Formula & Space group & System & Theory & Remark & Result \\
\hline
Ga5AlP5As & Pm & Zn substituting for Ga (site 1 of 5), 1 in 10 & PBE+D3(BJ) & doubtful: it includes the strain energy of another functional's geometry & substitutional energy 0.95 eV \\
(11$\bar{2}$0)-oriented rhombohedral KYS$_2$ surface & R$\bar{3}$m & 4.1 Å film & PET-OMat-S (machine-learned potential) & - & E$_{surf}$ 0.47 J/m² \\